r²SCAN with HSE06 band edges predicts that the Mo$_{Al}$ defect in CuAu-ordered Ga$_{0.5}$Al$_{0.5}$As (ordered alloy, under the most favorable growth conditions for the defect, Δμ_Mo = -0.36 eV and Δμ_Al = -0.99 eV relative to the elemental phases) (remark: not checked against measurements) has an energy of formation for net charge +3 with the electron chemical potential at the VBM of 2.41 eV, an energy of formation for net charge +2 with the electron chemical potential at the VBM of 1.79 eV, an energy of formation for net charge +1 with the electron chemical potential at the VBM of 1.43 eV, an energy of formation for net charge 0 with the electron chemical potential at the VBM of 2.46 eV, an energy of formation for net charge -1 with the electron chemical potential at the VBM of 4.02 eV and an energy of formation for net charge -2 with the electron chemical potential at the VBM of 6.41 eV.

r²SCAN gives a Zn atom (with a share of the trapped electrons; neighbours O at 1.91, 2.05 and 2.37 Å; nearest metal Zn at 2.50 Å; 2.4 Å from the defect) at interstitial H (charge -1; as a hydroxyl; nearest metals Zn at 2.3 Å, Zn at 2.4 Å, Ga at 2.5 Å, Zn at 2.5 Å and Zn at 2.6 Å) in non-crystalline Ga-Zn oxide of metal composition Ga:Zn = 1:5 (remark: not checked against measurements; a learned potential made the glass; it may ionize in a larger cell; metals trap two of the electrons, and in HSE06 such forms are almost never as stable as charge +1; includes a lasting rearrangement of the glass; without the cell's charged background, about 0.2 eV higher per unit of positive charge; with the core hole its sign may differ) an initial-state Zn 1s core-level binding energy shift relative to the Zn average in the defect-free film of 0.55 eV and a ΔE$_B$(Zn 1s, initial state) with respect to the same site in the defect-free cell of 0.64 eV.